Calculated properties

YAlO3 (yttrium orthoaluminate) (R-3c), (11-20) surface plane, 8.0 Å thick film by CHGNet 0.3.0 (machine-learned potential) → E_surf 1.0 J/m^2
BAlN2 (Pmn21), (010) surface plane, 15.1 Å thick film by r²SCAN (remark: doubtful: it includes the strain energy of another functional's geometry) → E_surf 6.1 J/m^2